Formula  Space group  Theory  Magnetic moment [μ_B/atom]
Cs3GaF7  P4/mbm, no. 127  r²SCAN  0.1
EuAl2As2O7  R32, no. 155  r²SCAN  0.6